Calculated properties

gaseous Sc(tBu)Cl2, name: (tert-butyl)dichloroscandium / binary-encounter-Bethe (BEB) theory on G0W0 levels//ωB97X-D3(BJ) (remark: not checked against measurements) / maximum total electron-impact ionization cross section: 22.4 Å² / E(σ_max) for electron-impact ionization: 70 eV
gaseous Ge(OEt), name: ethoxogermanium / binary-encounter-Bethe (BEB) theory on Hartree-Fock orbitals with an ωB97M-V threshold (remark: this method missed its lab check) / maximum total electron-impact ionization cross section: 10.5 Å²
gaseous W(vtms)(CO)4, name: tetracarbonyl(vinyltrimethylsilane)tungsten / binary-encounter-Bethe (BEB) theory on G0W0 levels//ωB97X-D3(BJ) (remark: not checked against measurements) / maximum total electron-impact ionization cross section: 36.9 Å² / E(σ_max) for electron-impact ionization: 76 eV
gaseous AsH2(SH), name: (sulfanyl)arsine / binary-encounter-Bethe (BEB) theory on G0W0 levels//ωB97X-D3(BJ) (remark: this method missed its lab check) / maximum total electron-impact ionization cross section: 9.43 Å²
gaseous SiMe3(vinyl), name: vinyltrimethylsilane / binary-encounter-Bethe (BEB) theory on Hartree-Fock orbitals with an ωB97M-V threshold (remark: this method missed its lab check) / maximum total electron-impact ionization cross section: 16.7 Å²
gaseous VHEt3, name: triethylhydridovanadium / binary-encounter-Bethe (BEB) theory on G0W0 levels//ωB97X-D3(BJ) (remark: not checked against measurements) / maximum total electron-impact ionization cross section: 23.9 Å² / E(σ_max) for electron-impact ionization: 72 eV
gaseous Nb(CF3)Cl4, name: tetrachloro(trifluoromethyl)niobium / binary-encounter-Bethe (BEB) theory on G0W0 levels//ωB97X-D3(BJ) (remark: not checked against measurements) / maximum total electron-impact ionization cross section: 22.0 Å² / E(σ_max) for electron-impact ionization: 82 eV
gaseous ZrMeF3, name: trifluoro(methyl)zirconium / binary-encounter-Bethe (BEB) theory on G0W0 levels//ωB97X-D3(BJ) (remark: not checked against measurements) / maximum total electron-impact ionization cross section: 10.5 Å² / E(σ_max) for electron-impact ionization: 96 eV
gaseous BMe2(NHtBu), name: (tert-butylamino)dimethylborane / binary-encounter-Bethe (BEB) theory on Hartree-Fock orbitals with an ωB97M-V threshold (remark: this method missed its lab check) / maximum total electron-impact ionization cross section: 20.3 Å²
gaseous SnH(NMe2), name: (dimethylamido)hydridotin / binary-encounter-Bethe (BEB) theory on G0W0 levels//ωB97X-D3(BJ) (remark: this method missed its lab check) / maximum total electron-impact ionization cross section: 13.7 Å²
gaseous Mg(NH2)(NEtMe), name: amido(ethylmethylamido)magnesium / binary-encounter-Bethe (BEB) theory on Hartree-Fock orbitals with an ωB97M-V threshold (remark: this method missed its lab check) / maximum total electron-impact ionization cross section: 16.1 Å²
gaseous H2NO, name: aminoxyl radical / binary-encounter-Bethe (BEB) theory on G0W0 levels//ωB97X-D3(BJ) (remark: this method missed its lab check) / maximum total electron-impact ionization cross section: 4.38 Å²
gaseous ZrOI2, name: diiodooxozirconium / binary-encounter-Bethe (BEB) theory on G0W0 levels//ωB97X-D3(BJ) (remark: not checked against measurements) / maximum total electron-impact ionization cross section: 16.8 Å² / E(σ_max) for electron-impact ionization: 60 eV
gaseous Sb(tBu)Cl2, name: (tert-butyl)dichloroantimony / binary-encounter-Bethe (BEB) theory on G0W0 levels//ωB97X-D3(BJ) (remark: this method missed its lab check) / maximum total electron-impact ionization cross section: 23.1 Å²
gaseous SeMe(SH), name: methyl(sulfanyl)selenium / binary-encounter-Bethe (BEB) theory on G0W0 levels//ωB97X-D3(BJ) (remark: this method missed its lab check) / maximum total electron-impact ionization cross section: 12.2 Å²
gaseous WCl5(NHtBu), name: (tert-butylamido)pentachlorotungsten / binary-encounter-Bethe (BEB) theory on Hartree-Fock orbitals with an ωB97M-V threshold (remark: not checked against measurements) / maximum total electron-impact ionization cross section: 30.6 Å² / E(σ_max) for electron-impact ionization: 75 eV